When MoO2I2 adsorbed on CH3-precovered Mo(321) with 7.2 CH3 per nm² (simulation cell of 1.11 nm² in the surface plane) is calculated with rev-vdW-DF2 (remark: the layer rearranges into a higher form than its reference, and a lower one may exist; the search may have missed a lower arrangement of the layer), the shortest Mo_ads–Mo_surf distance is 2.69 angstrom, the minimum adsorbate–surface I–Mo distance is 2.80 angstrom, the minimum adsorbate–surface O–Mo distance is 2.02 angstrom, the maximum Mo-I bond length within the adsorbate is 2.84 angstrom and the maximum Mo-O bond length within the adsorbate is 2.08 angstrom.